Calculated properties

formula; system; theory; remark; result
interstitial H near the SiO2/Si(001) interface; 7.1 Å into the Si from interface 1, bonded to 2 Si at charge +1, bonded to 1 Si at charge -1; TASK; "one site in one model; its depth differs with its charge; the same calculation in HSE06 missed its lab check"; trap energy ET − EV for the +1/-1 transition, referenced to the Si valence band 0.65 eV
nitrogen vacancy near the interface of silicon (111) with Si3N4; 4.2 Å into the amorphous Si3N4 from interface 2, at a site bonded to 3 Si; TASK; "one site in one model; includes a wider rearrangement of the stack; not converged with the cell's size; the same calculation in HSE06 missed its lab check"; trap energy ET − EV for the +1/0 transition, referenced to the Si valence band 0.51 eV
an N vacancy near the interface of Si4O5N2 on Si(001); 3.7 Å into the amorphous Si4O5N2 from interface 2, at a site bonded to 3 Si; HISS; "one site in one model; a metastable level in HSE06; the same calculation in HSE06 missed its lab check"; trap energy ET − EV for the 0/-1 transition, referenced to the Si valence band 1.10 eV
Si3≡Si• dangling bond near the HfSiO4/Si(001) interface; 0.6 Å into the Si from interface 2, the lower (001) face of Si against HfSiO4; TASK; "one site in one model; the same calculation in HSE06 failed its lab check"; trap energy ET − EV for the 0/-1 transition, referenced to the Si valence band 0.57 eV
O-vacancy center plus extra H in the near-interface region of the HfO2/Si(001) structure; 0.3 Å into the amorphous HfO2 from interface 1, the upper (001) face of Si against HfO2; TASK; "one site in one model; a metastable level in HSE06; the same calculation in HSE06 missed its lab check"; trap energy ET − EV for the 0/-1 transition, referenced to the Si valence band 0.46 eV
an O vacancy near the interface of Hf0.5Zr0.5O2/SiO2 on Si(001); 3.7 Å into the amorphous Hf0.5Zr0.5O2 from interface 3, the second interface of SiO2 with Hf0.5Zr0.5O2, at a site bonded to 2 Hf + 1 Zr; TASK; "one site in one model; a lower structure may be missing; the same calculation in HSE06 missed its lab check"; trap energy ET − EV for the +2/0 transition, referenced to the Si valence band 0.55 eV
threefold-coordinated Si atom bonded to two Si and one O, close to the interface of Al2O3/SiO2 on Si(001); 0.5 Å into the Si from interface 4, the lower (001) face of Si against SiO2; TASK; "one site in one model; one charge is only metastable; the same calculation in HSE06 failed its lab check"; trap energy ET − EV for the 0/-1 transition, referenced to the Si valence band 1.13 eV
nitrogen vacancy near the interface of silicon (001) with Si2N2O; 4.6 Å into the amorphous Si2N2O from interface 2, at a site bonded to 3 Si; r²SCAN; "one site in one model; one charge is only metastable; the same calculation in HSE06 missed its lab check"; "trap energy ET − EV for the +1/0 transition, referenced to the Si valence band 1.59 eV; trap energy ET − EV for the +1/-1 transition, referenced to the Si valence band 1.10 eV"
near-interface Si dangling bond with three Si neighbours in ZrO2/SiO2/Si(001); 0.6 Å into the Si from interface 1, the upper (001) face of Si against SiO2; r²SCAN; "one site in one model; the same calculation in HSE06 failed its lab check"; trap energy ET − EV for the 0/-1 transition, referenced to the Si valence band 0.56 eV